{"compound": "Y₂Ir₂In", "space_group": "Immm", "method": "r²SCAN", "small-sphere absorption in water over the 400–700 nm range [μm²/μm³]": 14, "small-sphere absorption in water over the 700–1350 nm range [μm²/μm³]": 6.9}
{"compound": "ReTc₂N", "space_group": "P6̄m2", "method": "r²SCAN", "small-sphere absorption in water over the 400–700 nm range [μm²/μm³]": 6.7, "small-sphere absorption in water over the 700–1350 nm range [μm²/μm³]": 4.0}
{"compound": "Ca₂La₂Co", "space_group": "P4/mmm", "method": "r²SCAN", "small-sphere absorption in water over the 400–700 nm range [μm²/μm³]": 25, "small-sphere absorption in water over the 700–1350 nm range [μm²/μm³]": 6.5}
{"compound": "Ag2Au8Al3", "space_group": "Cmmm", "method": "r²SCAN", "small-sphere absorption in water over the 400–700 nm range [μm²/μm³]": 20, "small-sphere absorption in water over the 700–1350 nm range [μm²/μm³]": 2.7}
{"compound": "YbZrAs2", "space_group": "R-3m", "method": "r²SCAN", "small-sphere absorption in water over the 400–700 nm range [μm²/μm³]": 16, "small-sphere absorption in water over the 700–1350 nm range [μm²/μm³]": 7.9}
{"compound": "Y₄GaSe₃", "space_group": "Cmmm", "method": "r²SCAN", "small-sphere absorption in water over the 400–700 nm range [μm²/μm³]": 23, "small-sphere absorption in water over the 700–1350 nm range [μm²/μm³]": 11}
{"compound": "BaLaAg2Sb2", "space_group": "P-3m1", "method": "r2SCAN+rVV10", "small-sphere absorption in water over the 400–700 nm range [μm²/μm³]": 14, "small-sphere absorption in water over the 700–1350 nm range [μm²/μm³]": 2.5}
{"compound": "SrMg₈Pd₄", "space_group": "I4/mmm", "method": "r²SCAN", "small-sphere absorption in water over the 400–700 nm range [μm²/μm³]": 30, "small-sphere absorption in water over the 700–1350 nm range [μm²/μm³]": 3.0}
{"compound": "Y₂RhPd", "space_group": "Pmc2₁", "method": "r²SCAN", "small-sphere absorption in water over the 400–700 nm range [μm²/μm³]": 17, "small-sphere absorption in water over the 700–1350 nm range [μm²/μm³]": 5.5}
{"compound": "ZrPd₉Cu₂", "space_group": "P4/mmm", "method": "r²SCAN", "small-sphere absorption in water over the 400–700 nm range [μm²/μm³]": 16, "small-sphere absorption in water over the 700–1350 nm range [μm²/μm³]": 4.3}
{"compound": "LaMgZn₁₁", "space_group": "C2/m", "method": "r²SCAN", "small-sphere absorption in water over the 400–700 nm range [μm²/μm³]": 9.4, "small-sphere absorption in water over the 700–1350 nm range [μm²/μm³]": 2.9}
{"compound": "CoPd4Pt4", "space_group": "I4/mmm", "method": "r²SCAN", "small-sphere absorption in water over the 400–700 nm range [μm²/μm³]": 13, "small-sphere absorption in water over the 700–1350 nm range [μm²/μm³]": 2.9}